PBEsol gives Co2PdSe4 (space group C2/m) an E$_f$ of -0.33 eV atom⁻¹. HSE06 gives the (101) surface of MoRh5Ga4 (space group P4/mmm) (11.3 Å film) a work function Φ of 3.74 eV. PBEsol gives the (110) face of tetragonal Al$_4$GaPt (space group I4$_1$/amd) (4.2-Å-thick slab) a work function Φ of 4.50 eV. r2SCAN+SOC predicts that the (001) face of orthorhombic RhSb (space group Pnma) (6.3-Å-thick slab) has an electronic DOS in a window of about ±0.2 eV centered on the Fermi energy of 0.386 states/eV per atom. HSE06 predicts that the (11-20) face of rhombohedral CoCu$_5$Sn$_6$ (space group R-3) (7.0-Å-thick slab) (remark: doubtful: it includes the strain energy of another functional's geometry) has a surface formation energy of 0.99 J/m². r2SCAN gives a neutral O monovacancy (site 2 of 3) in monoclinic CaCoO$_8$S$_2$ (space group C2/m) (simulation box of 36 atoms) a net μ$_{spin}$ per cell of 9 μ_B and a maximum local spin moment of 2.653 μ_B. r2SCAN predicts that the (110) face of tetragonal Ag$_4$Sc$_5$Zn (space group P4/mmm) (9.5-Å-thick slab) has a work function Φ of 3.72 eV. HSE06 predicts that a neutral S vacancy in Sr3SSe2 (space group Immm) (30-atom cell) has a calculated largest E$_g$ near the Fermi energy of 2.124 eV, a calculated HOMO-LUMO gap of 0.870 eV, a net μ$_{spin}$ per cell of 0.000 μ_B and a maximum local spin moment of 0.000 μ_B. r2SCAN+rVV10 gives the (010) surface of Pd3Sb2 (space group Ibam) (5.4 Å film) (remark: doubtful) an electronic DOS in a window of about ±0.2 eV centered on the Fermi energy of 0.682 states/eV per atom. r2SCAN gives neutral B on the C site (site 1 of 3) in orthorhombic B$_2$BeC$_2$ (space group Pmmn) (simulation box of 40 atoms) a mean outward relaxation of the nearest neighbours around the defect of 0.075 Å and a displacement d$_{max}$ of the most displaced host atom of 0.097 Å. MS1 predicts that MgPb2S3 (space group P-3m1) (remark: doubtful: it includes the strain energy of another functional's geometry) has an E$_f$ of -0.78 eV atom⁻¹. HSE06 gives orthorhombic Co$_2$Cr$_2$NiPt$_3$ (space group Fmmm) (remark: doubtful: the cell isn't fully relaxed) a calculated band gap of 0.00 eV. HSE06 predicts that skutterudite P$_3$Rh has an electronic DOS in a window of about ±0.4 eV centered on the Fermi energy of 0.096 states/eV per atom. HSE06 predicts that a Fe-on-Nb substitution in hexagonal NbS (space group P-6m2) (dopant: Fe, 12.5%) has an electronic DOS in a window of about ±0.4 eV centered on the Fermi energy of 0.430 states/eV per atom, a spin polarization ratio near the Fermi energy of -4.84 %, a net μ$_{spin}$ per cell of 3.665 μ_B and a maximum local spin moment of 3.290 μ_B. LDA predicts that CdSn2As2 (space group R-3m) has an electronic DOS in a window of about ±0.4 eV centered on the Fermi energy of 0.313 states/eV per atom. r2SCAN predicts that orthorhombic CuHfLiS$_4$Zn (space group P222) has an E$_f$ of -1.20 eV atom⁻¹.